Calculations on SiMe3Cl adsorbed on bare Si(111), with adatoms and rest atoms (2×2) (coverage 0.65 per nm², reacted: split into SiC3H9 (on Si) and Cl (on Si), 1 Si-Cl bond opened) with rev-vdW-DF2//r2SCAN+rVV10 (remark: the same calculation in r2SCAN+rVV10 missed its lab check; other products may be lower) yield a reactive adsorption energy from the gas (negative if exothermic) of -1.88 eV.

Calculations on WCl₅ on an initially clean (101̄0) surface of GaN (coverage 1.01 per nm², reacted: split into WCl4 (on Ga and N) and Cl (on Ga), 1 W-Cl bond opened) with RPBE-D3//r2SCAN+rVV10 (remark: not checked against measurements; other products may be lower) yield a reactive adsorption energy from the gas (negative if exothermic) of -4.13 eV.

With RPBE-D3//r2SCAN+rVV10, we obtain for SiHCl₃* on rutile TiO₂(110) fluorinated with 5.2 on-top and 5.2 bridging F per nm² (coverage 0.87 per nm², reacted: split into SiCl3 (on O) and H (on O), 1 Si-H bond opened) (remark: not checked against measurements; electrons probably enter the slab's conduction band, so it's sensitive to the cell and method; depends on the slab's thickness; the surface is metastable, as it has a lower form; other products may be lower) a reactive adsorption energy from the gas (negative if exothermic) of -1.60 eV.

Calculations on EtOH adsorbed on hydroxylated tetragonal SrTiO3(001), SrO-ended, with 3.3 OH that bridge two Sr and 3.3 lattice OH per nm² (coverage 0.83 per nm², reacted: split into C2H5O (on Sr) and H (on O), 1 O-H bond opened) with HSE06-D3//r2SCAN+rVV10 (remark: not checked against measurements; the real surface's reconstruction is left out; the surface is metastable, as it has a lower form; other products may be lower) yield a reactive adsorption energy from the gas (negative if exothermic) of -1.24 eV.